Relaxed structures from a DFT study of Ca on B's site at the coherent twin boundary on (111) in BAs (F-43m); a rotation twin

They can include metastable forms, forms that only their symmetry keeps from distorting, and reference structures, such as a clean host or a free molecule. Many lattices were held, and may come from another functional. Learned potentials proposed many of the starting structures, and made any amorphous part.

A periodic cell with the fault and a point defect at one site (144 As, 143 B and 1 Ca atoms, charge -1), relaxed in r2SCAN:
288
Lattice="10.1538 -5.8623 0 0 11.7246 0 0 0 33.2042" pbc="T T T"
Ca 9.791 5.654 0.612
As 5.083 -2.922 2.044
As 8.461 -2.921 2.029
As 3.402 0.006 2.039
As 6.777 0.007 2.047
As 1.707 2.943 2.039
As 5.086 2.936 2.042
As 8.483 2.93 2.039
As 0.011 5.863 2.044
As 3.395 5.865 2.047
As 6.78 5.881 2.039
As 1.701 8.787 2.029
B 6.778 -3.895 2.745
B 5.088 -0.969 2.748
B 8.472 -0.968 2.742
B 3.392 1.959 2.745
B 6.777 1.964 2.741
B 1.705 4.891 2.749
B 5.09 4.887 2.741
B 0.016 7.818 2.745
B 3.397 7.821 2.742
B 1.786 -1.019 2.809
B 0.011 2.056 2.809
B 8.415 4.858 2.844
As 0.048 0.027 3.09
As 6.779 -3.898 4.826
As 5.098 -0.977 4.831
As 8.475 -0.961 4.828
As 3.4 1.963 4.824
As 6.775 1.961 4.827
As 1.703 4.903 4.831
As 5.086 4.887 4.827
As 0.014 7.82 4.826
As 3.405 7.82 4.828
As 1.782 -1.014 4.902
As 0.012 2.05 4.902
As 8.415 4.859 4.911
B 8.464 -4.864 5.539
B 6.789 -1.944 5.517
B 1.719 0.993 5.536
B 5.089 0.978 5.514
B 8.468 0.989 5.514
B 3.392 3.918 5.514
B 5.091 6.839 5.514
B 1.711 6.851 5.518
B 0.019 9.762 5.539
B 3.454 -1.98 5.58
B 6.735 3.888 5.574
B 0.012 3.981 5.58
As 8.467 -4.873 7.602
As 3.42 -1.962 7.625
As 6.783 -1.948 7.593
As 1.71 0.987 7.6
As 5.087 0.982 7.59
As 8.471 0.986 7.591
As 0.011 3.943 7.625
As 3.393 3.915 7.59
As 6.758 3.902 7.622
As 1.705 6.849 7.593
As 5.089 6.843 7.591
As 0.013 9.769 7.602
B 5.103 -2.934 8.306
B 8.474 -2.916 8.294
B 0.012 0.007 8.282
B 3.401 0.001 8.292
B 6.78 0.007 8.284
B 1.702 2.945 8.292
B 5.074 2.93 8.303
B 8.466 2.935 8.291
B 0.011 5.886 8.306
B 3.396 5.868 8.284
B 6.775 5.865 8.291
B 1.711 8.797 8.294
As 5.094 -2.931 10.389
As 8.47 -2.923 10.382
As 0.009 0.005 10.375
As 3.396 0.004 10.381
As 6.778 0.005 10.377
As 1.701 2.939 10.381
As 5.078 2.932 10.387
As 8.468 2.935 10.381
As 0.008 5.877 10.389
As 3.393 5.867 10.377
As 6.776 5.867 10.38
As 1.703 8.797 10.382
B 8.47 -4.88 11.072
B 3.396 -1.951 11.075
B 6.78 -1.948 11.079
B 1.7 0.982 11.072
B 5.085 0.979 11.078
B 8.467 0.984 11.079
B 0.008 3.917 11.075
B 3.39 3.914 11.078
B 6.774 3.911 11.074
B 1.703 6.845 11.079
B 5.085 6.841 11.079
B 0.008 9.775 11.072
As 8.468 -4.882 13.137
As 3.391 -1.951 13.139
As 6.776 -1.949 13.141
As 1.698 0.98 13.137
As 5.083 0.979 13.141
As 8.465 0.981 13.141
As 0.006 3.913 13.139
As 3.389 3.913 13.141
As 6.774 3.911 13.139
As 1.7 6.843 13.141
As 5.082 6.841 13.141
As 0.006 9.774 13.137
B 6.775 -3.905 13.827
B 1.697 -0.974 13.826
B 5.082 -0.974 13.829
B 8.467 -0.973 13.829
B 0.005 1.957 13.826
B 3.389 1.957 13.827
B 6.774 1.958 13.829
B 1.697 4.889 13.829
B 5.082 4.888 13.829
B 8.466 4.888 13.826
B 0.005 7.82 13.827
B 3.39 7.82 13.829
As 6.772 -3.907 15.894
As 1.695 -0.975 15.894
As 5.08 -0.976 15.896
As 8.465 -0.975 15.895
As 0.003 1.956 15.894
As 3.387 1.956 15.894
As 6.772 1.956 15.895
As 1.695 4.887 15.896
As 5.08 4.887 15.895
As 8.464 4.887 15.894
As 0.003 7.819 15.894
As 3.388 7.818 15.895
B 5.079 -2.93 16.583
B 8.464 -2.93 16.583
B 0.002 0.001 16.582
B 3.386 0.001 16.583
B 6.771 0.002 16.583
B 1.694 2.932 16.583
B 5.079 2.933 16.583
B 8.464 2.933 16.583
B 0.002 5.864 16.583
B 3.387 5.864 16.583
B 6.772 5.864 16.583
B 1.694 8.795 16.583
As 5.077 2.931 18.65
As 5.077 -2.931 18.65
As 8.462 -2.931 18.65
As 0 0 18.65
As 3.384 0 18.65
As 6.769 0 18.65
As 1.692 2.931 18.65
As 8.462 2.932 18.65
As 0 5.863 18.65
As 3.385 5.862 18.65
As 6.77 5.862 18.65
As 1.692 8.794 18.65
B 8.461 -4.885 19.339
B 3.384 -1.954 19.338
B 6.768 -1.955 19.337
B 1.692 0.977 19.339
B 5.076 0.978 19.337
B 8.461 0.977 19.338
B -0.001 3.908 19.338
B 3.384 3.908 19.337
B 6.769 3.908 19.339
B 1.691 6.839 19.337
B 5.076 6.839 19.338
B -0.001 9.771 19.339
As 6.766 -1.956 21.404
As 10.151 -1.956 21.406
As 1.69 0.976 21.407
As 5.074 0.977 21.404
As 8.458 0.976 21.405
As 3.383 3.906 21.404
As 6.767 3.907 21.407
As 10.151 3.907 21.407
As 1.689 6.837 21.404
As 5.074 6.838 21.405
As 8.459 6.838 21.407
As 3.381 9.77 21.406
B 10.151 -3.91 22.095
B 5.074 -0.976 22.09
B 8.456 -0.979 22.09
B 3.382 1.953 22.093
B 6.765 1.952 22.093
B 10.15 1.952 22.093
B 1.691 4.883 22.09
B 5.073 4.883 22.093
B 8.459 4.884 22.094
B 3.38 7.814 22.09
B 6.765 7.815 22.093
B 1.689 10.746 22.095
As 10.149 -3.911 24.162
As 5.071 -0.976 24.155
As 8.454 -0.982 24.155
As 10.149 1.948 24.159
As 3.381 1.952 24.16
As 6.763 1.951 24.159
As 1.69 4.88 24.155
As 5.071 4.882 24.159
As 8.457 4.882 24.161
As 3.376 7.813 24.155
As 6.761 7.815 24.159
As 1.687 10.745 24.162
B 8.455 -2.934 24.847
B 3.38 -0.001 24.849
B 10.149 -0.014 24.837
B 1.689 2.928 24.849
B 8.454 2.926 24.846
B 6.761 5.859 24.846
B 1.687 8.79 24.847
B 5.062 8.797 24.836
B 6.764 -0.003 24.85
B 5.073 2.929 24.85
B 3.379 5.86 24.85
B 10.149 5.859 24.853
As 8.448 -2.936 26.937
As 3.378 0 26.94
As 6.761 -0.004 26.943
As 10.147 -0.024 26.92
As 1.689 2.926 26.94
As 5.072 2.928 26.942
As 8.454 2.92 26.934
As 3.377 5.858 26.943
As 6.756 5.861 26.934
As 10.148 5.859 26.945
As 1.681 8.784 26.937
As 5.052 8.8 26.919
B 10.149 -3.908 27.635
B 5.066 -0.977 27.634
B 8.453 -0.985 27.634
B 6.763 1.95 27.637
B 10.145 1.916 27.596
B 3.383 1.953 27.636
B 1.687 4.876 27.634
B 5.07 4.882 27.637
B 8.45 4.878 27.627
B 3.373 7.813 27.634
B 6.732 7.828 27.595
B 1.69 10.743 27.635
As 10.145 1.911 29.644
As 6.728 7.831 29.644
As 10.149 -3.911 29.702
As 5.066 -0.974 29.707
As 8.452 -0.985 29.707
As 3.374 1.948 29.704
As 6.763 1.95 29.709
As 1.689 4.874 29.707
As 5.07 4.882 29.709
As 8.456 4.882 29.69
As 3.373 7.812 29.707
As 1.688 10.744 29.703
B 8.405 -4.853 30.291
B 0 9.705 30.292
B 6.753 -1.952 30.391
B 10.148 -1.958 30.399
B 1.692 0.977 30.412
B 5.07 0.979 30.402
B 8.454 0.966 30.393
B 3.383 3.901 30.402
B 6.768 3.908 30.392
B 1.686 6.825 30.391
B 5.064 6.838 30.393
B 3.378 9.767 30.399
As 8.267 -4.718 32.293
As 0.047 9.519 32.294
As 3.383 -1.95 32.477
As 6.736 -1.912 32.477
As 8.443 0.944 32.479
As 1.708 0.986 32.482
As 5.088 0.988 32.482
As 0.003 3.905 32.477
As 3.399 3.912 32.482
As 6.785 3.917 32.467
As 1.712 6.789 32.477
As 5.039 6.84 32.48
B 8.412 -2.868 33.136
B 8.478 2.883 33.129
B 6.736 5.9 33.129
B 1.723 8.719 33.137
B 5.071 -2.928 33.166
B 3.403 0.023 33.155
B 6.751 0.011 33.167
B 1.722 2.935 33.155
B 5.089 2.938 33.166
B 3.385 5.841 33.167
B 0 5.855 33.166

A periodic cell with the fault and a point defect at one site (144 As, 143 B and 1 Ca atoms, charge -1), relaxed in r2SCAN:
288
Lattice="10.1538 -5.8623 0 0 11.7246 0 0 0 33.2042" pbc="T T T"
As 5.08 -2.934 2.042
As 8.464 -2.932 2.048
As 0.002 0 2.047
As 3.387 -0.001 2.048
As 6.773 0 2.041
As 1.694 2.93 2.047
As 5.081 2.929 2.044
As 8.469 2.932 2.039
As 0.002 5.86 2.045
As 3.388 5.856 2.04
As 6.773 5.862 2.045
As 1.696 8.792 2.044
B 6.77 -3.907 2.734
B 1.694 -0.977 2.736
B 5.083 -0.98 2.731
B 8.462 -0.977 2.734
B 0.003 1.953 2.74
B 3.386 1.954 2.736
B 6.78 1.957 2.723
B 1.695 4.884 2.734
B 5.083 4.883 2.73
B 8.465 4.885 2.734
B 0.006 7.813 2.73
B 3.389 7.807 2.724
As 6.77 -3.907 4.805
As 5.085 -0.982 4.8
As 8.461 -0.977 4.804
As 0.003 1.952 4.813
As 3.388 1.955 4.807
As 6.788 1.959 4.788
As 1.694 4.883 4.805
As 5.085 4.881 4.799
As 8.465 4.885 4.805
As 0.008 7.812 4.799
As 3.39 7.799 4.789
As 1.693 10.744 4.807
B 8.457 -4.883 5.493
B 6.773 -1.955 5.508
B 10.149 -1.95 5.492
B 1.698 0.975 5.511
B 5.1 0.987 5.457
B 8.473 0.977 5.49
B 3.394 3.913 5.489
B 6.776 3.907 5.495
B 1.698 6.835 5.496
B 5.083 6.831 5.49
B 3.388 9.746 5.458
B 0.001 9.761 5.49
As 5.105 0.998 7.508
As 3.38 9.735 7.509
As 6.772 -1.955 7.589
As 10.148 -1.941 7.558
As 1.67 0.99 7.594
As 8.476 0.98 7.562
As 3.385 3.921 7.556
As 6.775 3.906 7.572
As 10.143 3.902 7.558
As 1.698 6.836 7.573
As 5.083 6.825 7.562
As 8.45 6.837 7.56
B 3.41 -0.015 8.156
B 5.073 2.937 8.247
B 1.688 2.989 8.245
B 10.105 5.838 8.249
B 1.686 8.794 8.248
B 8.469 -2.935 8.266
B 6.794 0.009 8.271
B 8.463 2.922 8.268
B 0.005 5.869 8.268
B 3.394 5.867 8.268
B 6.768 5.855 8.269
B 5.082 8.767 8.271
As 4.321 -0.543 9.887
As 5.072 2.927 10.344
As 1.666 3.095 10.307
As 10.025 5.807 10.315
As 1.693 8.799 10.345
As 8.484 -2.945 10.365
As 6.91 0.012 10.385
As 8.462 2.901 10.369
As 6.762 5.831 10.372
As 0.02 5.89 10.372
As 3.414 5.878 10.37
As 5.136 8.666 10.385
Ca 2.344 0.636 10.961
B 5.187 0.969 11.039
B 3.38 3.948 11.042
B 10.119 3.892 11.043
B 3.443 9.68 11.04
B 6.803 -1.974 11.061
B 10.143 -1.906 11.059
B 8.536 0.993 11.085
B 6.777 3.885 11.054
B 1.717 6.844 11.053
B 5.105 6.767 11.085
B 8.426 6.821 11.058
As 6.778 -1.96 13.135
As 3.382 -1.939 13.127
As 10.146 -1.946 13.139
As 5.061 0.97 13.128
As 8.469 0.985 13.149
As 3.375 3.905 13.131
As 6.761 3.906 13.13
As 10.151 3.915 13.131
As 1.69 6.847 13.13
As 5.074 6.827 13.149
As 8.452 6.841 13.139
As 1.617 1.015 13.405
B 5.081 -0.981 13.82
B 8.461 -0.97 13.836
B 6.76 1.956 13.824
B 1.688 4.89 13.825
B 5.067 4.876 13.837
B 8.455 4.885 13.825
B 0.001 7.828 13.838
B 3.378 7.822 13.824
B 6.763 7.811 13.835
B 10.088 -3.871 13.915
B 3.374 1.964 13.89
B 1.677 10.746 13.891
As 6.763 -3.905 15.912
As 5.073 -0.976 15.899
As 8.454 -0.974 15.912
As 3.405 1.97 15.939
As 6.763 1.957 15.905
As 1.688 4.888 15.901
As 5.074 4.881 15.911
As 8.456 4.885 15.901
As 0.002 7.819 15.912
As 3.379 7.819 15.905
As 1.687 10.72 15.94
As 10.109 -3.883 15.956
B 8.433 -2.916 16.64
B 3.382 0 16.6
B 6.763 0.003 16.595
B 10.15 0.002 16.597
B 1.685 2.937 16.603
B 5.086 2.939 16.63
B 8.459 2.931 16.594
B 3.381 5.863 16.594
B 6.765 5.863 16.597
B 10.144 5.864 16.603
B 1.69 8.78 16.63
B 5.07 8.795 16.595
As 5.071 -2.929 18.669
As 8.443 -2.922 18.694
As 3.383 0 18.671
As 6.763 0.002 18.67
As 10.151 0 18.67
As 1.688 2.935 18.672
As 5.083 2.937 18.687
As 8.458 2.932 18.668
As 3.381 5.863 18.668
As 6.766 5.863 18.67
As 10.147 5.862 18.672
As 1.689 8.783 18.687
B 10.148 -1.952 19.366
B 6.756 -1.948 19.375
B 1.688 0.978 19.358
B 5.074 0.979 19.366
B 8.457 0.978 19.359
B 3.382 3.911 19.364
B 6.772 3.912 19.371
B 10.15 3.907 19.364
B 1.689 6.833 19.371
B 5.073 6.841 19.359
B 8.455 6.841 19.366
B 3.381 9.77 19.366
As 3.382 -1.953 21.434
As 10.151 -1.952 21.434
As 6.76 -1.95 21.439
As 1.689 0.978 21.429
As 5.074 0.978 21.434
As 8.458 0.978 21.43
As 3.382 3.91 21.433
As 6.77 3.911 21.436
As 10.15 3.908 21.433
As 1.69 6.836 21.437
As 5.074 6.84 21.43
As 8.458 6.84 21.434
B 6.765 -3.907 22.123
B 10.151 -3.908 22.122
B 5.071 -0.975 22.129
B 8.457 -0.976 22.123
B 3.381 1.955 22.121
B 6.767 1.955 22.123
B 10.151 1.954 22.122
B 1.689 4.884 22.127
B 5.075 4.887 22.122
B 8.46 4.887 22.127
B 3.382 7.816 22.123
B 1.689 10.748 22.121
As 6.766 -3.907 24.19
As 10.152 -3.907 24.19
As 1.69 -0.976 24.19
As 5.073 -0.975 24.194
As 8.459 -0.975 24.19
As 3.382 1.955 24.19
As 6.767 1.955 24.19
As 10.151 1.955 24.19
As 1.69 4.885 24.193
As 5.075 4.887 24.19
As 8.46 4.887 24.193
As 3.383 7.817 24.19
B 10.152 -5.861 24.882
B 5.074 -2.93 24.882
B 8.459 -2.93 24.881
B 3.381 0.001 24.882
B 6.767 0.001 24.882
B 10.152 0.001 24.882
B 1.69 2.931 24.882
B 5.075 2.932 24.88
B 8.46 2.932 24.882
B 3.383 5.863 24.882
B 6.767 5.863 24.882
B 1.69 8.794 24.88
As 5.076 -2.931 26.973
As 8.461 -2.93 26.972
As -0.001 0.001 26.973
As 3.383 0.001 26.972
As 6.768 0.001 26.973
As 10.153 0.001 26.972
As 1.691 2.932 26.972
As 5.076 2.932 26.971
As 8.461 2.932 26.972
As 3.384 5.863 26.972
As 6.768 5.863 26.972
As 1.691 8.794 26.971
B 6.769 -3.907 27.667
B 1.692 -0.976 27.667
B 5.076 -0.976 27.667
B 8.461 -0.976 27.667
B -0.001 1.955 27.667
B 3.384 1.955 27.667
B 6.768 1.955 27.667
B 1.692 4.886 27.667
B 5.076 4.886 27.667
B 8.461 4.886 27.667
B 0 7.817 27.667
B 3.384 7.817 27.667
As 6.769 -3.908 29.732
As 1.693 -0.976 29.732
As 5.077 -0.977 29.733
As 8.462 -0.977 29.732
As 0 1.954 29.733
As 3.385 1.954 29.732
As 6.769 1.955 29.733
As 1.692 4.885 29.733
As 5.077 4.885 29.732
As 8.462 4.886 29.733
As 0 7.817 29.732
As 3.385 7.817 29.733
B 8.462 -4.885 30.422
B 3.385 -1.954 30.421
B 6.77 -1.954 30.421
B 1.693 0.977 30.422
B 5.077 0.977 30.421
B 8.462 0.978 30.421
B 0 3.908 30.421
B 3.385 3.907 30.421
B 6.77 3.909 30.421
B 1.693 6.84 30.421
B 5.077 6.839 30.421
B 0.001 9.772 30.42
As 8.463 -4.885 32.491
As 3.386 -1.954 32.49
As 6.771 -1.955 32.49
As 1.694 0.977 32.492
As 5.078 0.976 32.49
As 8.464 0.977 32.49
As 0.001 3.907 32.491
As 3.386 3.906 32.489
As 6.771 3.908 32.491
As 1.694 6.839 32.49
As 5.078 6.838 32.49
As 0.003 9.771 32.489
B 5.079 -2.932 33.177
B 8.464 -2.931 33.181
B 0.002 0 33.18
B 3.386 0 33.181
B 6.771 0 33.177
B 1.693 2.931 33.181
B 5.079 2.93 33.179
B 8.466 2.932 33.176
B 0.002 5.861 33.179
B 3.387 5.859 33.176
B 6.772 5.863 33.179
B 1.695 8.794 33.179

A periodic cell with the fault and a point defect at one site (144 As, 143 B and 1 Ca atoms, charge -1), relaxed in r2SCAN:
288
Lattice="10.1538 -5.8623 0 0 11.7246 0 0 0 33.2042" pbc="T T T"
B 3.385 0.036 0.01
As 1.273 3.047 1.806
As 5.495 3.046 1.807
As 8.383 -2.915 2.049
As 0.004 0.002 2.046
As 6.765 0.002 2.046
As 10.125 0.064 2.037
As 8.54 2.949 2.049
As 3.385 5.856 2.018
As 6.798 5.926 2.037
As 5.051 -2.903 2.053
As 3.385 0.164 2.102
As 1.718 8.822 2.053
B 6.723 -3.866 2.734
B 10.022 -3.919 2.725
B 8.455 -0.965 2.733
B 1.733 -0.941 2.732
B 5.037 -0.941 2.732
B 6.902 1.943 2.725
B 1.601 4.912 2.68
B 5.169 4.911 2.68
B 8.469 4.897 2.733
B 3.385 7.816 2.735
B 0.046 7.859 2.734
Ca 3.384 2.96 3.11
As 10.15 -3.933 4.817
As 5.081 -1.001 4.821
As 8.453 -0.996 4.814
As 6.774 1.93 4.817
As 1.676 4.843 4.817
As 5.094 4.843 4.817
As 8.47 4.866 4.814
As 0.007 7.796 4.815
As 3.385 7.794 4.812
As 6.763 7.796 4.815
As 1.689 10.724 4.821
As 3.385 1.793 5.302
B 6.765 -1.981 5.518
B 10.138 -1.984 5.515
B 8.466 0.955 5.514
B 6.785 3.878 5.515
B 1.701 6.81 5.507
B 5.069 6.81 5.507
B 8.458 6.817 5.514
B 0.005 9.744 5.518
B 3.385 9.75 5.516
B 1.622 0.898 5.629
B 5.149 0.897 5.629
B 3.385 3.857 5.622
As 6.775 -1.981 7.597
As 10.15 -1.981 7.593
As 8.467 0.948 7.596
As 3.384 3.906 7.648
As 6.773 3.881 7.593
As 10.148 3.882 7.597
As 1.697 6.811 7.59
As 5.072 6.811 7.59
As 8.456 6.81 7.596
As 3.385 9.744 7.591
As 1.635 0.919 7.664
As 5.134 0.919 7.665
B 8.46 -2.963 8.287
B 3.385 -0.032 8.3
B 6.808 -0.047 8.344
B 1.681 2.9 8.301
B 5.089 2.9 8.301
B 8.464 2.9 8.288
B 0.006 5.838 8.283
B 6.764 5.838 8.283
B 10.116 5.816 8.344
B 3.385 5.856 8.321
B 1.69 8.768 8.282
B 5.08 8.768 8.282
As 8.463 -2.957 10.383
As 3.385 -0.026 10.389
As 6.789 -0.033 10.412
As 1.689 2.909 10.39
As 5.081 2.91 10.39
As 8.461 2.906 10.383
As 0.004 5.841 10.38
As 6.765 5.841 10.38
As 10.134 5.829 10.412
As 3.385 5.854 10.399
As 1.69 8.773 10.379
As 5.079 8.773 10.379
B 6.773 -1.984 11.09
B 10.152 -1.974 11.08
B 1.687 0.952 11.083
B 5.083 0.952 11.083
B 8.471 0.956 11.091
B 3.385 3.89 11.081
B 6.771 3.888 11.08
B 10.15 3.878 11.09
B 1.69 6.823 11.085
B 5.079 6.823 11.085
B 8.452 6.818 11.091
B 3.385 9.746 11.079
As 10.153 -1.969 13.145
As 1.692 0.96 13.146
As 5.078 0.96 13.146
As 3.385 3.893 13.145
As 6.771 3.893 13.145
As 1.69 6.826 13.149
As 5.079 6.826 13.148
As 3.385 9.752 13.144
As 6.77 -1.976 13.152
As 8.467 0.963 13.152
As 8.457 6.825 13.152
As 0 9.749 13.152
B 5.077 -0.994 13.834
B 8.462 -0.992 13.837
B -0.001 1.94 13.834
B 3.385 1.939 13.834
B 6.77 1.94 13.834
B 1.692 4.871 13.834
B 5.078 4.871 13.834
B 8.462 4.87 13.836
B 0.001 7.8 13.845
B 3.385 7.801 13.836
B 6.768 7.801 13.845
B 1.692 10.731 13.834
As 5.077 -0.987 15.902
As 8.462 -0.987 15.903
As 0 1.945 15.902
As 3.385 1.945 15.902
As 6.77 1.945 15.902
As 1.692 4.876 15.902
As 5.078 4.876 15.902
As 8.462 4.875 15.903
As 0.001 7.806 15.908
As 3.385 7.807 15.903
As 6.769 7.806 15.908
As 1.693 10.738 15.902
B 8.462 -2.94 16.593
B 3.385 -0.008 16.59
B 6.769 -0.008 16.591
B 1.693 2.923 16.591
B 5.077 2.923 16.591
B 8.461 2.923 16.593
B 0 5.853 16.593
B 3.385 5.853 16.591
B 6.77 5.853 16.593
B 1.693 8.785 16.593
B 5.076 8.785 16.593
B 0 11.716 16.591
As 8.463 -2.934 18.659
As 3.385 -0.002 18.658
As 6.769 -0.002 18.658
As 1.693 2.929 18.658
As 5.077 2.929 18.658
As 8.461 2.929 18.659
As 0 5.859 18.66
As 3.385 5.86 18.658
As 6.77 5.859 18.66
As 1.693 8.791 18.659
As 5.077 8.791 18.659
As 0.001 11.722 18.658
B 6.769 -1.956 19.347
B 1.693 0.976 19.347
B 5.077 0.976 19.347
B 8.462 0.975 19.347
B 0.001 3.907 19.348
B 3.385 3.907 19.347
B 6.769 3.907 19.348
B 1.693 6.838 19.347
B 5.077 6.838 19.347
B 8.462 6.838 19.347
B 0 9.769 19.347
B 3.385 9.769 19.347
As 8.462 -4.88 21.415
As 3.385 -1.949 21.413
As 6.77 -1.949 21.414
As 1.693 0.982 21.414
As 5.077 0.982 21.414
As 8.462 0.982 21.415
As 0.001 3.913 21.414
As 3.385 3.913 21.415
As 6.769 3.913 21.414
As 1.693 6.844 21.415
As 5.077 6.844 21.415
As 0.001 9.775 21.414
B 6.769 -3.902 22.101
B 1.694 -0.972 22.101
B 5.076 -0.972 22.101
B 8.462 -0.971 22.102
B 0.001 1.961 22.101
B 3.385 1.96 22.103
B 6.769 1.961 22.101
B 1.693 4.891 22.103
B 5.077 4.891 22.103
B 8.462 4.891 22.102
B 0.001 7.822 22.101
B 3.385 7.823 22.102
As 6.769 -3.897 24.168
As 1.695 -0.966 24.166
As 5.076 -0.966 24.166
As 8.461 -0.965 24.168
As 0.001 1.967 24.167
As 3.385 1.966 24.17
As 6.769 1.967 24.167
As 1.693 4.897 24.169
As 5.077 4.897 24.169
As 8.464 4.897 24.168
As 0.001 7.828 24.168
As 3.385 7.828 24.168
B 5.077 -2.919 24.858
B 8.461 -2.919 24.856
B 0.005 0.014 24.851
B 3.385 0.013 24.858
B 6.765 0.014 24.85
B 1.693 2.944 24.859
B 5.077 2.944 24.859
B 8.463 2.943 24.856
B 0 5.875 24.857
B 3.385 5.876 24.857
B 6.77 5.875 24.857
B 1.693 8.806 24.858
As 5.077 -2.913 26.949
As 8.459 -2.911 26.945
As 0.008 0.022 26.935
As 3.385 0.017 26.949
As 6.762 0.022 26.935
As 10.151 0.02 26.946
As 1.694 2.951 26.95
As 5.077 2.951 26.95
As 8.465 2.951 26.945
As 3.385 5.883 26.946
As 6.773 5.882 26.946
As 1.693 8.811 26.949
B 6.77 -3.889 27.643
B 1.694 -0.959 27.64
B 5.077 -0.959 27.64
B 8.448 -0.95 27.623
B 0 1.974 27.636
B 3.385 1.973 27.645
B 6.771 1.974 27.636
B 1.693 4.908 27.638
B 5.077 4.908 27.638
B 8.477 4.912 27.623
B 0.001 7.836 27.643
B 3.385 7.836 27.645
As 6.769 -3.884 29.712
As 10.152 -3.878 29.701
As 1.696 -0.955 29.707
As 5.074 -0.955 29.707
As 8.439 -0.941 29.679
As 3.385 1.974 29.714
As 6.772 1.984 29.701
As 1.688 4.913 29.703
As 5.082 4.913 29.702
As 8.484 4.921 29.679
As 0 7.84 29.712
As 3.385 7.843 29.714
B 10.118 -1.907 30.341
B 6.806 3.956 30.342
B 8.467 -4.858 30.393
B 3.385 -1.929 30.407
B 6.764 -1.929 30.397
B 1.688 0.996 30.397
B 5.082 0.997 30.397
B 8.457 1.005 30.394
B 3.385 3.934 30.393
B 1.693 6.865 30.401
B 5.077 6.865 30.401
B 0.007 9.796 30.397
As 10.111 -1.906 32.39
As 6.812 3.957 32.39
As 8.465 -4.858 32.47
As 3.385 -1.909 32.486
As 6.759 -1.931 32.475
As 1.692 0.994 32.467
As 5.078 0.994 32.468
As 8.458 1.004 32.47
As 3.385 3.923 32.463
As 1.692 6.867 32.476
As 5.077 6.866 32.476
As 0.011 9.793 32.475
B 1.618 2.974 33.036
B 5.152 2.974 33.036
B 5.066 -2.904 33.175
B 8.449 -2.905 33.159
B 0 0.021 33.168
B 6.77 0.021 33.168
B 10.148 0.029 33.153
B 8.474 2.958 33.159
B 3.385 5.876 33.151
B 6.776 5.891 33.153
B 1.705 8.821 33.175
